Simulation summary

| formula | method | remark | thermochemical threshold energy at 0 K [eV] |
|---|---|---|---|
| reaction SiH(NH2)3(g) + e⁻ → SiH(NH2)2⁺(g) + NH2(g) + 2e⁻ | r2SCAN-D4//ωB97X-D3(BJ) | not checked against measurements | 10.39 |